Formula, Functional, Shortest C–Cu bond length between adsorbate and surface [angstrom], Shortest O–Cu bond length between adsorbate and surface [angstrom], Longest C-H bond length in the adsorbate [angstrom], Longest C-C bond length in the adsorbate [angstrom], Longest C-O bond length in the adsorbate [angstrom]
CHC(O)CH2O adsorbed on the Cu(111) surface, rev-vdW-DF2, 1.97, 1.97, 1.11, 1.52, 1.44